Simulation summary

CoNb2Si2 [C2/m]; r²SCAN; lattice parameter a: 9.686 Å; b-axis lattice constant: 3.659 Å; length of lattice vector c: 9.088 Å
montebrasite (LiHAlPO5), antimony dopant on a phosphorus site, 1 in every 4 substituted; PET-OMat-S (machine-learned potential); energy of substitution: 5.22 eV
SiWO5 [C2/c], antimony dopant on a silicon site, 1 in every 4 substituted; HSE06; computed largest Eg near the Fermi energy: 2.843 eV; computed energy of the lowest unoccupied state relative to the highest occupied state: 0.766 eV; M_tot per cell: 1 μB; largest local spin magnetic moment μ_spin: 0.274 μB
delafossite CuInO2 [R-3m], Si substituting for O, 1 in 26; GW (G0W0 from r2SCAN); computed largest Eg near the Fermi energy: 1.400 eV; computed energy of the lowest unoccupied state relative to the highest occupied state: 1.400 eV
platinum(III) bromide [C2/c]; r²SCAN; formation energy per atom: -0.48 eV per atom [measured: PtBr3 (R-3): formation enthalpy = -30.5 kcal/mol (298 K)]
Al2PtBa [Cmcm], (001) face, 7.3 Å thick film; HSE06; computed electronic band gap: 0.00 eV
Mo5Se8Te2, neutral Se vacancy (site 7 of 8) in a sheet, 30-atom cell; HSE06@PBE; computed largest Eg near the Fermi energy: 1.292 eV; computed energy of the lowest unoccupied state relative to the highest occupied state: 1.292 eV
Au2BaSiSe4 [I222], gallium dopant on a silicon site, 1 in every 4 substituted; r²SCAN; lattice parameter a: 6.766 Å; b-axis lattice constant: 7.678 Å; length of lattice vector c: 8.419 Å; average of the 4 shortest interatomic distances from the doping site: 2.418 Å; ΔV_atom/V_atom: -1.845 %